Compound; Symmetry; Functional; Formation energy [eV per atom]; lab value
Ti3K2F11; Pmm2; r2SCAN+U; -3.52; -
PtYb2; Pa-3; GGA-PBE; -0.77; -
V2KOF5; Imma; r2SCAN+rVV10; -3.13; -
Na2Fe2MoO5; P-1; r2SCAN+U; -1.75; -
AcLa3N2Te3; Cm; r2SCANh; -1.90; -
Mg4Fe3O7; R3; r2SCAN+rVV10; -2.28; -
Be2SeS; I-42d; r2SCAN+rVV10; -1.08; -
AgCsF6; R-3; r2SCAN+rVV10; -1.57; -
Na3SbSe3; Pm-3m; r2SCAN+rVV10; -0.87; -
NbBS; R3m; r2SCAN+rVV10; -1.07; -
OsFeSr3O7; I4mm; r2SCAN+U; -2.41; -
ZrCuB; Cmcm; r²SCAN; -0.58; -
V3TaB4; Pmm2; GGA-PBE; -0.82; -
GaFe7; Fm-3m; r²SCAN; 0.00; -
BeNaSb; P6_3/mmc; r²SCAN; -0.30; -
TaBaCsO4; Pnma; HSEsol; -2.81; -
AgHF3; Pnma; r²SCAN; -1.43; -
Co3Fe2Y; P6/mmm; r²SCAN; -0.15; -
ZnTa5B4; P4/m; GGA-PBE; -0.57; -
MgO2H2; Fdd2; vdW-DF-cx; -1.75; MgO2H2 (P-3m1): formation enthalpy -221.9 kcal/mol (298 K, precipitated)
V2YSr3O8; P4mm; r²SCAN; -3.12; -
K2NaAlAs2; Ibam; r2SCAN+rVV10; -0.73; -
Cr4FeNaSe8; F-43m; r²SCAN; -0.80; -
ScMnCoNi3; R3m; r²SCAN; -0.33; -